DFT results

r²SCAN gives rhombohedral SmZnPO (R3̄m, rhombohedral) (at a temperature of 300 K) a lattice thermal conductivity within one 100 nm grain (a) of 6.0 W/(m K), a lattice thermal conductivity within one 100 nm grain (b) of 6.0 W/(m K) and a lattice thermal conductivity within one 100 nm grain (c) of 2.6 W/(m K).
r²SCAN gives orthorhombic BaAg₂GeS₄ (I222, orthorhombic) (remark: without LO-TO splitting) a highest zone-center phonon of 384 cm-1.
r2SCAN + spin-orbit coupling gives holes in AgAlTeS (I212121) a Seebeck coefficient at 300 K (doping 1e+18 per cm³) of 455 μV/K, a Seebeck coefficient at 300 K (doping 1e+19 per cm³) of 265 μV/K, a Seebeck coefficient at 300 K (doping 1e+20 per cm³) of 132 μV/K and a Seebeck coefficient at 300 K (doping 1e+21 per cm³) of 90 μV/K.
r2SCAN+U predicts that monoclinic VP₂O₇ (P2₁, monoclinic) (at a temperature of 600 K) has a lattice thermal conductivity (a) of 2.4 W/(m K), a lattice thermal conductivity (b) of 1.6 W/(m K) and a lattice thermal conductivity (c) of 1.9 W/(m K).
r²SCAN gives tetragonal strontium lanthanum vanadium oxide (SrLa₃V₄O₁₆) (P4̄m2, tetragonal) a rms displacement at 298 K (O, c) of 0.096 Å and a rms displacement at 298 K (O, perpendicular to c) of 0.120 Å.
r2SCAN+rVV10 gives hexagonal CdS (cadmium sulfide) (P6₃mc, hexagonal) a mean on site force constant (Cd) of 99 N/m and a mean on site force constant (S) of 127 N/m.
r2SCAN + spin-orbit coupling gives holes in the valence band of B2 barium sulfide a Seebeck coefficient at 600 K (doping 1e+18 per cm³) of 705 μV/K, a Seebeck coefficient at 600 K (doping 1e+19 per cm³) of 507 μV/K, a Seebeck coefficient at 600 K (doping 1e+20 per cm³) of 313 μV/K and a Seebeck coefficient at 600 K (doping 1e+21 per cm³) of 148 μV/K.
r2SCAN + spin-orbit coupling gives holes in the valence band of cubic Si (silicon) (Ia3̄, cubic) (remark: The undoped crystal's own electrons and holes change the coefficient by 10 μV/K or more up to 10²⁰ per cm³ at 300 K, up to 10²⁰ at 600 K and up to 10²⁰ at 900 K, and the second set's often at heavier doping and lower temperature too. Those values, of which some even have their sign reversed, hang on the overlap, and on giving electrons and holes the same relaxation time. r2SCAN can close a real gap. HSE06 gives these bands no gap) a Seebeck coefficient at 900 K (doping 1e+18 per cm³) of -17 μV/K, a Seebeck coefficient at 900 K (doping 1e+19 per cm³) of -13 μV/K, a Seebeck coefficient at 900 K (doping 1e+20 per cm³) of 33 μV/K and a Seebeck coefficient at 900 K (doping 1e+21 per cm³) of 82 μV/K.